Simulation summary

At the r2SCAN level, rhombohedral cadmium carbodiimide (CdCN<sub>2</sub>) (space group R-3m, #166) shows a Frohlich parameter (hole) of 2.8 and a Frohlich parameter (electron) of 2.2.
At the r2SCAN level, orthorhombic calcium tin oxide shows a Frohlich parameter (hole) of 5.7 and a Frohlich parameter (electron) of 1.9.
According to r2SCAN, MgWO4 (space group P2/c) has a Frohlich parameter (hole) of 3.3 and a Frohlich parameter (electron) of 3.1.
At the r2SCAN level, monoclinic ordered WSe<sub>0.5</sub>S<sub>1.5</sub> (space group Pm, #6) shows a Frohlich parameter (hole) of 0.0082 and a Frohlich parameter (electron) of 0.0073.
At the r2SCAN level, 2H delafossite copper(I) gallium oxide shows a Frohlich parameter (hole) of 2.4 and a Frohlich parameter (electron) of 0.75.
At the r2SCAN level, tetragonal Ca<sub>2</sub>ZnN<sub>2</sub> (space group I4/mmm, #139) shows a Frohlich parameter (hole) of 1.7 and a Frohlich parameter (electron) of 2.1.
According to r2SCAN, tetragonal MgAl<sub>2</sub>GeN<sub>4</sub> (space group I-42m, #121) has a Frohlich parameter (hole) of 1.9 and a Frohlich parameter (electron) of 0.68.
According to r2SCAN, B6As (space group R-3m) has a Frohlich parameter (hole) of 0.079 and a Frohlich parameter (electron) of 0.063.